{"compound": "Gd2Zr2O7 pyrochlore", "method": "hybrid DFT (HSE06)", "theoretical bandgap energy [eV]": 4.7}
{"compound": "stannite Cu2CdGeSe4", "space_group": "I-42m, tetragonal", "method": "the study of doping limits (r²SCAN+rVV10, against HSE06's band edges)", "upper limit of the Fermi level under n-type doping, measured down from the CBM [eV]": 0.22, "p-type doping limit above the VBM [eV]": 0.07}
{"compound": "Ag2BeGeSe4", "space_group": "I-4", "method": "DFT (r2SCAN)", "mean atomic volume [Å³ per atom]": 23}
{"compound": "NdCo9Ga4", "space_group": "I4/mcm, tetragonal", "system": "(001) slab", "method": "RPBE", "H adsorption energy (RPBE) [eV]": -0.46, "N adsorption energy (RPBE) [eV]": -0.66, "RPBE adsorption energy of H relative to that of N [eV]": 0.20}